Simulation summary

At the r2SCAN ΔSCF on r2SCAN+rVV10 geometries level, a surface O atom (bonded to H and 2 Hf; 0.1 Å above the adsorbate-free surface's top heavy atom) beside reacted HCl (split into Cl (on Hf) and H (on O)) on bare monoclinic HfO2(-111) (coverage 0.76 per nm²) (remark: its lab check passed, but had no case like this; other products may be lower) shows a binding energy E_b of the oxygen 1s level with respect to the vacuum level of the surface without adsorbates (calibrated to one measured line) of 537.07 eV, an O 1s core-level shift with respect to the substrate line of 1.58 eV, a ΔBE_initial(O 1s) vs. substrate peak of 0.46 eV and a screening component of the substrate-referenced oxygen 1s binding-energy shift of 1.12 eV.
According to PBEsol ΔSCF on r2SCAN+rVV10 geometries, a surface O atom (bonded to Si, and to Hf of the adsorbate; 0.3 Å below the adsorbate-free surface's top heavy atom) beside the adsorbed product of the step O-HfCl3* + NH3 → O-HfCl2(NH2)* + HCl (earlier: HfCl4 binds at O-H and loses Cl as HCl) on (101)-oriented α-cristobalite SiO₂ with a single-silanol surface concentration of 4.9 × 10¹⁴ cm⁻² (adsorbed at a surface density of 0.61 × 10¹⁴ per cm²) (remark: its lab check passed, but had no case like this; the product may have lower forms) has a binding energy E_b of the oxygen 1s level with respect to the vacuum level of the surface without adsorbates (calibrated to one measured line) of 537.19 eV and an O 1s core-level shift with respect to the substrate line of -0.75 eV.
At the HSE06 ΔSCF on r2SCAN+rVV10 geometries level, a surface O atom (bonded to 2 Al, and to Si of the adsorbate; accepting an H bond from O; 0.1 Å above the adsorbate-free surface's top heavy atom) beside the adsorbed product of the step O-H* + SiH2(NHtBu)2 → O-SiH2(NHtBu)* + tBuNH2 on hydroxylated α-Al2O3(0001), with 15.3 bridging OH per nm² (coverage 0.73 per nm²) (remark: its lab check passed, but had no case like this; the product may have lower forms) shows a binding energy E_b of the oxygen 1s level with respect to the vacuum level of the surface without adsorbates (calibrated to one measured line) of 535.08 eV and an O 1s core-level shift with respect to the substrate line of 0.92 eV.